DFT results

η-Cu$_{3}$Ti$_{3}$O, substitutional Ag impurity at the Cu site (6-fold site), 1 out of 12 / rev-vdW-DF2+U / density of states within about 0.4 eV of the Fermi energy: 0.808 states/eV per atom
Hf2Mo3Cr [R-3m] / HSE06 hybrid DFT / density of states within about 0.4 eV of the Fermi energy: 0.438 states/eV per atom
In$_{2}$ZnPt$_{9}$ [P4/mmm, #123] / optB88-vdW / density of states within about 0.4 eV of the Fermi energy: 0.715 states/eV per atom
InPd$_{5}$Se [P4/mmm, #123], substitutional S impurity at the Se site, 1 out of 4 / r2SCAN+SOC / density of states within about 0.4 eV of the Fermi energy: 0.407 states/eV per atom
Al$_{2}$GaInSb$_{4}$ [P$\bar{4}$2m, #111] / BEEF-vdW / density of states within about 0.4 eV of the Fermi energy: 0.396 states/eV per atom
TiTaCo2Al2 [Pm] / r2SCAN meta-GGA / density of states within about 0.4 eV of the Fermi energy: 0.614 states/eV per atom
Pd$_{7}$Ge [Fm$\bar{3}$m, #225], neutral vacant Pd site (next to 12 Pd), cell size N$_{atoms}$ = 32 / GGA-PBEsol / density of states within about 0.4 eV of the Fermi energy: 1.093 states/eV per atom
Ti$_{10}$Ge$_{3}$Si$_{3}$ [P$\bar{6}$2m, #189], substitutional Ni impurity at the Si site, 1 out of 6 / HISS / density of states within about 0.4 eV of the Fermi energy: 0.417 states/eV per atom
η-Cu$_{2}$Ti$_{4}$O / HSE03 / density of states within about 0.4 eV of the Fermi energy: 0.406 states/eV per atom / spin polarisation near the Fermi level: -17.11 % / largest local spin magnetic moment μ$_{spin}$: 0.482 μ_B
L12 Ni$_{3}$Pt, substitutional Na impurity at the Ni site, 1 out of 24 / r2SCAN+rVV10 / density of states within about 0.4 eV of the Fermi energy: 1.080 states/eV per atom / spin polarisation near the Fermi level: -70.99 % / net spin magnetization integrated over the cell: 21.97 μ_B / largest local spin magnetic moment μ$_{spin}$: 0.996 μ_B
Pt$_{2}$IrMo$_{3}$ [P2/m, #10] / DFT-LDA / density of states within about 0.4 eV of the Fermi energy: 0.618 states/eV per atom
Mo$_{2}$W$_{2}$NbTa$_{2}$ [Amm2, #38] / HISS / density of states within about 0.4 eV of the Fermi energy: 0.527 states/eV per atom
CoNb [P6$_{3}$/mmc, #194], neutral vacant Nb site (16-fold site), cell size N$_{atoms}$ = 36 / r2SCAN meta-GGA / density of states within about 0.4 eV of the Fermi energy: 1.116 states/eV per atom
Cr$_{3}$Mo$_{5}$N$_{8}$ [Pmm2, #25], neutral C interstitial defect, cell size N$_{atoms}$ = 32 / DFT-LDA / density of states within about 0.4 eV of the Fermi energy: 0.516 states/eV per atom
Au$_{2}$Pd$_{2}$Ti$_{3}$Zr$_{5}$ [Imm2, #44] / GGA-PBEsol / density of states within about 0.4 eV of the Fermi energy: 0.757 states/eV per atom / Voigt–Reuss–Hill shear modulus: 40.26 GPa / modulus of elasticity (Hill average): 110.0 GPa / frequency of the highest optical mode at Γ in the computed cell: 254.7 cm^-1 / ΔE$_{mix}$ vs. P4/mmm Zr$_{4}$PdAu and P4/mmm Ti$_{4}$PdAu: 34.82 meV/atom / Hill-averaged Poisson ratio: 0.366
Ni5Cu3In4 [P2/m], Al substituting for In (next to 3 Cu and 7 Ni), 1 in 8 / r2SCAN+rVV10 / density of states within about 0.4 eV of the Fermi energy: 0.492 states/eV per atom
MoPt2Si3 [Pmc21] / BEEF-vdW / density of states within about 0.4 eV of the Fermi energy: 0.238 states/eV per atom
InTi$_{2}$S [R$\bar{3}$m, #166] / HSE06 hybrid DFT / density of states within about 0.4 eV of the Fermi energy: 0.607 states/eV per atom
Pt3In2 [P63/mmc], Sr substituting for In (site 1 of 3), 1 in 16 / HSE06 hybrid DFT / density of states within about 0.4 eV of the Fermi energy: 0.185 states/eV per atom
SnInPd$_{4}$Mn$_{2}$ [R$\bar{3}$m, #166] / r2SCAN meta-GGA / density of states within about 0.4 eV of the Fermi energy: 0.379 states/eV per atom / spin polarisation near the Fermi level: -17.32 % / largest local spin magnetic moment μ$_{spin}$: 4.147 μ_B
Al$_{2}$Cu$_{2}$Ag [P4/mbm, #127], neutral Al-on-Ag antisite, cell size N$_{atoms}$ = 40 / GGA-PBEsol / density of states within about 0.4 eV of the Fermi energy: 0.297 states/eV per atom
TiSnPt2Se8 [P3m1], Al substituting for Sn, 1 in 4 / r2SCAN+SOC / density of states within about 0.4 eV of the Fermi energy: 0.249 states/eV per atom
L10 VIr [P4/mmm], Au substituting for V, 1 in 16 / HISS / density of states within about 0.4 eV of the Fermi energy: 0.596 states/eV per atom
Cu$_{2}$LaMgSi$_{2}$ [C2/m, #12] / MS-PBEl / density of states within about 0.4 eV of the Fermi energy: 0.343 states/eV per atom